At the DFT-PBE level, a 2D form of Y₂Te₂S (constrained to the Bi₂Te₂S lattice) shows a CBM depth below vacuum of 4.9 eV.
According to PW91, a 2D form of ordered W₀.₅Mo₀.₅Se₂ has a CBM depth below vacuum of 3.8 eV.
According to optB88-vdW, a 2D form of SnSSe (uniaxial ε = +1.2% along the shortest lattice translation) (remark: doubtful) has a CBM depth below vacuum of 6.1 eV.
At the DFT-PBE level, a sheet of Sb2SeTe2 shows a CBM depth below vacuum of 4.0 eV.
According to DFT-PBE, a 2D form of SnTe (stannous telluride) (remark: doubtful: the k-points may have missed a band edge, or a crossing of bands) has a CBM depth below vacuum of 3.4 eV.
At the HSEsol level, a sheet of SnO shows a CBM depth below vacuum of 2.8 eV.
At the DFT-PBEsol level, a 2D form of ordered WS₁.₅Se₀.₅ (uniaxial ε = +0.5% along the shortest lattice translation) (remark: doubtful) shows a CBM depth below vacuum of 3.5 eV.
At the DFT (LDA) level, a 2D form of In₆Te₃SeS₂ (remark: doubtful) shows a CBM depth below vacuum of 4.6 eV.
According to DFT-PBEsol, a 2D form of NiPO₃ (constrained to the TiPO₃ lattice) has a CBM depth below vacuum of 6.3 eV.
According to DFT (LDA), a 2D form of Sb₂Te₃ (diantimony tritelluride) (uniaxial ε = +1.6% along the shortest lattice translation) has a CBM depth below vacuum of 4.5 eV.
At the DFT (LDA) level, a 2D form of SnMgO₂ (remark: doubtful: it relaxed to a cell whose proportions differ from the given one's by over 8%) shows a CBM depth below vacuum of 3.1 eV.
According to DFT-PBE, a 2D form of HfSeTe (biaxial strain ε∥ = +1.2%) has a CBM depth below vacuum of 4.7 eV.
At the HSE06@PBE level, a 2D form of BiInSe₂Te (remark: doubtful) shows a CBM depth below vacuum of 4.6 eV.
At the hybrid DFT (HSE06) level, a 2D form of Al₄Te₂SeS (remark: doubtful: differences from other cells or methods may come from unequal k-meshes, smearings or other settings) shows a CBM depth below vacuum of 3.7 eV.
According to hybrid DFT (HSE06), a 2D form of SnPtS₂Se₂ has a CBM depth below vacuum of 4.5 eV.
At the DFT-PBE level, a 2D form of CdCl₂ (cadmium dichloride) shows a CBM depth below vacuum of 4.2 eV.
According to DFT (r2SCAN), a sheet of InSe (+2.4% uniaxial strain in its plane, at right angles to a shortest lattice vector) has a CBM depth below vacuum of 4.5 eV.
At the DFT-PBEsol level, a 2D form of MnBi₂Te₄ (biaxial strain ε∥ = +1.5%) shows a CBM depth below vacuum of 4.2 eV.
At the DFT (LDA) level, a 2D form of Sb₂Ge₂S₅ shows a CBM depth below vacuum of 5.1 eV.
At the MS2 level, a 2D form of GeSb₂S₄ (remark: doubtful) shows a CBM depth below vacuum of 5.8 eV.
According to vdW-DF-cx, a sheet of GeS2 (+3% uniaxial strain in its plane, at right angles to a shortest lattice vector, other dimensions held) has a CBM depth below vacuum of 4.3 eV.
At the revPBE level, a sheet of GaSe shows a CBM depth below vacuum of 3.5 eV.
At the DFT (r2SCAN) level, a sheet of TiSeTe shows a CBM depth below vacuum of 5.3 eV.
According to DFT-PBEsol, a sheet of GeBi2Te4 has a CBM depth below vacuum of 4.2 eV.